1. SiO2 on (001) silicon (model 2), Si atom (bonded to 1 O at 1.71 Å and 3 Si at 2.33 to 2.41 Å; 4.4 Å from the defect's centre; 2.7 Å into the Si from the interface) at a regular Si-Si bond with added H (charge +1; 1.9 Å into the Si from the interface) in a stack: HSE06 ΔSCF (remark: atoms' shifts narrowly missed their lab check; one small model of the interface; the frozen core made Si's shifts 12% too large in test molecules) Si 2p core-level binding-energy shift ΔE_B from the average peak position inside the pristine silicon 1.42 eV